{"compound": "CaNi2Al3", "space_group": "Cmcm", "method": "r2SCAN", "minimum Ni–Al interatomic distance [Å]": 2.38, "minimum Ca–Al interatomic distance [Å]": 3.12}
{"compound": "CoNi2B", "space_group": "Cmcm", "method": "r2SCAN", "minimum Ni–B interatomic distance [Å]": 2.02, "minimum Co–B interatomic distance [Å]": 2.07}
{"compound": "CsNaTl2I4", "space_group": "P2/m", "method": "r2SCAN+rVV10", "minimum Na–I interatomic distance [Å]": 3.38, "minimum Tl–I interatomic distance [Å]": 3.41, "minimum Cs–I interatomic distance [Å]": 3.64}
{"compound": "KY2MnO5", "space_group": "Immm", "method": "r2SCAN+U", "minimum Mn–O interatomic distance [Å]": 1.84, "minimum Y–O interatomic distance [Å]": 2.23, "minimum K–O interatomic distance [Å]": 2.92}
{"compound": "Ti6Sn2N", "space_group": "Fm-3m", "method": "r2SCAN", "minimum Ti–N interatomic distance [Å]": 2.12, "minimum Ti–Sn interatomic distance [Å]": 2.95}
{"compound": "Ba4Ag2Ga", "space_group": "R-3m", "method": "r2SCAN", "minimum Ba–Ga interatomic distance [Å]": 3.42, "minimum Ba–Ag interatomic distance [Å]": 3.45}
{"compound": "Pt4B", "space_group": "R-3m", "method": "r2SCAN", "minimum Pt–B interatomic distance [Å]": 2.14, "nearest-neighbour spacing d(Pt–Pt) [Å]": 2.77}
{"compound": "NaAg2F3", "space_group": "Pmmn", "method": "r2SCAN", "minimum Na–F interatomic distance [Å]": 2.26, "minimum Ag–F interatomic distance [Å]": 2.36}
{"compound": "YZrRh", "space_group": "Pnma", "method": "r2SCAN", "minimum Zr–Rh interatomic distance [Å]": 2.58, "minimum Y–Rh interatomic distance [Å]": 2.81}
{"compound": "La3AgN", "space_group": "Pnma", "method": "r2SCAN+rVV10", "minimum La–N interatomic distance [Å]": 2.56, "minimum La–Ag interatomic distance [Å]": 3.06}
{"compound": "YVNi2Sn2", "space_group": "Pmn21", "method": "r2SCAN", "minimum V–Ni interatomic distance [Å]": 2.30, "minimum Ni–Sn interatomic distance [Å]": 2.48, "minimum Y–Ni interatomic distance [Å]": 2.72}
{"compound": "Ti6Fe5Pt", "space_group": "Cmmm", "method": "r2SCAN", "minimum Ti–Fe interatomic distance [Å]": 2.56, "minimum Ti–Pt interatomic distance [Å]": 2.66}